Task: estimate the r2SCAN result for the (110) face of orthorhombic pentamagnesium digallide (Mg5Ga2) in Ibam (Mg termination above Ga).
Answer: tensile surface stress averaged over directions 1.3 N/m

Q: What does r2SCAN give for the (10-10) face of trigonal In1 O3 Si1 in P-31m (2 O termination above Si)?
A: The empty surface states below conduction bottom is 0.43 eV and the tensile surface stress averaged over directions is 1.7 N/m.

Q: What does r2SCAN+rVV10 give for the (001) face of tetragonal Ho1 Sb1 Zr1 in I4/mmm (Ho termination above Sb)?
A: The surface energy is 1.08 J/m².

Task: estimate the r2SCAN result for N on O's site next to a vacancy of Y in cubic Y2O3 in Ia-3.
Answer: binding energy (positive if they attract) (N_O(+4) + v_Y(0) → N_O–v_Y(+4)) 4.75 eV, binding energy (positive if they attract) (N_O(+2) + v_Y(0) → N_O–v_Y(+2)) 5.61 eV, binding energy (positive if they attract) (N_O(+2) + v_Y(-1) → N_O–v_Y(+1)) 5.47 eV, binding energy (positive if they attract) (N_O(0) + v_Y(0) → N_O–v_Y(0)) 4.45 eV and binding energy (positive if they attract) (N_O(0) + v_Y(-3) → N_O–v_Y(-3)) 0.06 eV